r2SCAN run on amorphous phase of InGaZnO4 (3 K/ps quench), O atom (bonded to 1 Ga and 2 Zn; to 1 In, 1 Ga and 2 Zn without the defect; 3.22 Å from the defect) at interstitial H (charge -1; as a hydroxyl; nearest metals Ga at 2.3 Å, Zn at 2.5 Å, Zn at 2.6 Å, In at 3.0 Å and Zn at 3.1 Å) (remark: not checked against measurements; a learned potential made the glass; it may ionize in a larger cell; metals trap two of the electrons, and in HSE06 such forms are almost never as stable as charge +1; without the cell's charged background, about 0.2 eV higher per unit of positive charge; with the core hole its sign may differ) finished: initial-state O 1s binding energy relative to the average for oxygen in the defect-free film = -0.61 eV, initial-state O 1s core-level binding energy shift relative to the same atom in the defect-free structure = -0.78 eV
rev-vdW-DF2//r2SCAN+rVV10 run on OH-covered SiO2 (101) surface (α-cristobalite model) with 4.9 (Si-O)3Si-OH groups per nm², etch step (*CH2)2(*O)SiF + CH3F(g) → (*CH2)(*O)SiF2 + *CH2(CH3) (CH3F breaking the Si-C back bond; CH2 in place of two of the site's O neighbours), 1.63 nm² surface cell (remark: r2SCAN+rVV10 missed its lab check on barriers) finished: activation energy from the adsorbed state = 3.37 eV, ETS relative to the separated reactants = 2.98 eV, barrier height for the reverse reaction = 1.61 eV
PBEsol on HSE06 geometries run on ferroelectric orthorhombic HfO2, nitrogen-vacancy pair (N_O–V_O), charge 0, spin 1/2, on the O site with 3 Hf at a mean 2.10 Å and the O site with 4 Hf at a mean 2.18 Å, about C1 symmetry, nucleus: Hf with 5 O at 2.08 to 2.19 Å and 1 N at 2.12 Å, 3.92 Å from the atom with the most spin (remark: hardly checked against measurements for such a metal; the electron may be partly the host's own; the orbital term is left out, and may be large; the isotropic part lacks core polarization) finished: isotropic hyperfine coupling constant of ¹⁷⁷Hf = 68.4 MHz, dipolar ¹⁷⁷Hf hyperfine coupling constant T (A∥ = a_iso + 2T) = 7.08 MHz
r2SCAN+rVV10 run on polar orthorhombic (Pca21) ZrO2 with Y on 6.25% of the cation sites, Ti on 3.12% of the cation sites and compensating vacancies on 1.56% of the O sites, stress-free, one quasi-random Zr29Y2TiO63 cell finished: average Bader charge of Y = 2.25 e, average Bader charge of Zr = 2.69 e, average Bader charge of Ti = 2.32 e, average Bader charge of O = -1.34 e
r2SCAN + Landauer transport run on Cl at the Σ7(321)[-111] symmetric tilt GB in bcc Mo, interstitial, 1.08 solute atoms/nm² (remark: this method missed its lab check on pure metals' clean boundaries; may not be converged) finished: change in specific resistance relative to the clean grain boundary = 0.054 fΩ m², specific resistance = 0.821 fΩ m², average probability of electron reflection = 49.4 %, Landauer conductance divided by cross-sectional area = 0.6024 ×10¹⁵ S/m²
r2SCAN run on Hf1 O4 Si1 (I41/amd), indium substitutional on hafnium (In_Hf) finished: QTAIM charge of the In atom with the defect in the -1 charge state = 2.13 e
a collision-limit estimate on PBE0-D3(BJ) run on gas-phase reaction Ti(tBu)(OMe)3 → Ti(OMe)3 + tBu (remark: not checked against measurements) finished: log10(k∞,max/s⁻¹) at 200 °C = 1.0, log10(k∞,max/s⁻¹) at 300 °C = 4.6, log10(k∞,max/s⁻¹) at 400 °C = 7.2
transition-state theory on r2SCAN+rVV10 run on clean (0001) facet of Ru, reaction HfCp(NMe2)3 → C11H22HfN3* + H* (by C-H scission; HfCp(NMe2)3 = (cyclopentadienyl)tris(dimethylamido)hafnium) at a full inhibitor layer of 1,2,4-triazole (bound by triazole → C2H3N3*; 3.8 per nm²), supercell area 1.57 nm², p_gas = 10 Pa (remark: not checked against measurements; with estimated vibrations) finished: Arrhenius activation energy Ea with the adsorbed state as initial state, T = 250 °C = 0.87 eV, log10(A / s⁻¹) for the reaction from the adsorbed state at 250 °C = 8.4, log10(k/s⁻¹) from the adsorbed state at 250 °C = -0.1, log kb (base 10, backward reaction, s⁻¹) at 250 °C = 11.0, log10 of the probability of reaction per gas-surface collision at 250 °C = -10.8
rev-vdW-DF2//r2SCAN+rVV10 run on H-terminated Si(111) (one H per top Si atom) with 0.9 HF per nm² adsorbed, reaction HF(g) → HF(surface, split or whole), 1.15 nm² surface cell (remark: r2SCAN+rVV10 missed its lab check on metals; a rebuilt layer, which a real surface needn't reach) finished: average ΔE of reaction over the coverage range from zero to the present coverage = -0.44 eV